Computed values

Task: estimate the r2SCAN result for GaInMg2Zn in P21/m.
Answer: worst-axis ρ0λ 20.1 ×10⁻¹⁶ Ω m²

Task: estimate the r2SCAN result for La2HfRh3As4 in P-4m2.
Answer: worst-axis ρ0λ 222 ×10⁻¹⁶ Ω m²

Q: What does r2SCAN give for Al3LaSc5 in P63/mcm?
A: The worst-axis ρ0λ is 43.2 ×10⁻¹⁶ Ω m².

Task: estimate the r2SCAN result for Sc2HfAl6 in P6/mmm.
Answer: worst-axis ρ0λ 32.6 ×10⁻¹⁶ Ω m²